DFT results

Si, C interstitial defect complexed with a substitutional B dopant, q = 0, C2v / RPBE at r2SCAN's lattice / B–C bond length at the defect (64-site supercell, single k-point) 1.478 Å